When a surface Ir atom (bonded to 9 Ir, and to C of the adsorbate; 0.1 Å above the adsorbate-free surface's top heavy atom) beside the adsorbed product of the step AlMe2(OiPr) → AlMe(OiPr)* + Me* on bare (111)-oriented iridium surface (coverage 0.98 per nm²) is calculated with RPBE ΔSCF on r2SCAN+rVV10 geometries (remark: its lab check passed, but had no case like this; the product may have lower forms), the core-level Ir 4f7/2 binding energy (from the Fermi level, calibrated to one measured line) is 60.50 eV and the core-level Ir 4f7/2 binding-energy shift (relative to the substrate's own line) is -0.30 eV.